At the r2SCAN level, Ag$_2$MgGeSe$_2$S$_2$ (space group C2) shows a net magnetization of 0.0 μB/atom. According to r2SCAN, Rh$_4$Cu (space group R-3m) has a net magnetization of 0.0 μB/atom. At the r2SCAN level, KNaCdP$_2$O$_7$ (space group P2$_1$/c) shows a net magnetization of 0.0 μB/atom. At the r2SCAN+rVV10 level, antiperovskite Mn3ZnN (space group Pm-3m) (remark: the magnetic order is undecided) shows a net magnetization of 0.0 μB/atom. According to PBEsol, Er$_2$PdGa$_3$ (space group Cm) (remark: 4f moments left out) has a net magnetization of 0.0 μB/atom. According to r2SCANh, CaBe$_8$Cd$_7$Ge$_{16}$P$_{32}$ (space group I-4) has a net magnetization of 0.0 μB/atom. According to B3LYP, Al$_{27}$P$_{26}$N (space group F-43m) has a net magnetization of 0.0 μB/atom. According to r2SCAN+U, Cu$_3$Co$_3$Te$_2$O$_{12}$ (space group I2$_1$3) has a net magnetization of 0.1 μB/atom. According to r2SCAN, KCuO2 (space group Cmcm) has a net magnetization of 0.0 μB/atom. At the r2SCAN level, HfTi$_2$P (space group P4$_2$/n) shows a net magnetization of 0.0 μB/atom. According to r2SCAN, PuMnGe (space group Pmn2$_1$) has a net magnetization of 0.0 μB/atom. At the HSE06+D3 level, NaInO$_2$ (space group R-3m) shows a net magnetization of 0.0 μB/atom. At the r2SCAN+U level, RbK2GdV2O8 (space group P-3m1) (remark: the magnetic order is undecided) shows a net magnetization of 0.5 μB/atom. At the r2SCAN+rVV10 level, Gd7Ni2Te2 (space group Imm2) (remark: the magnetic order is undecided) shows a net magnetization of 5.0 μB/atom. According to r2SCAN0, Ba$_7$Sr$_8$MnO$_{16}$ (space group C2/m) (remark: the magnetic order is undecided) has a net magnetization of 0.0 μB/atom. At the r2SCAN level, WMo$_2$O$_6$ (space group P4$_2$/mnm) shows a net magnetization of 0.0 μB/atom.